DFT results

GeP, isolated sheet
functional: MACE-MPA-0+D3(BJ) (machine-learned potential)
E_form: 0.12 eV atom⁻¹

(100)-oriented β-CsCrCl3 surface, d_slab = 18.6 Å
functional: DFT (r2SCAN)
remark: not the ground state
average nearest-neighbour interatomic distance: 2.636 angstrom
distance between the top and bottom atomic planes of the slab: 16.74 angstrom
smallest interatomic separation: 2.374 angstrom